Within r²SCAN+U, the (010) surface plane of FeVSi2O6 (Pbca, No. 61) (on: cation) is found to have an E_ads(O) on a metal or metalloid ion of -0.42 eV. Within r²SCAN+U, the (100) surface plane of Cu2Ti5O11 (P-1, No. 2) (on: cation) is found to have an E_ads(O) on a metal or metalloid ion of 1.21 eV.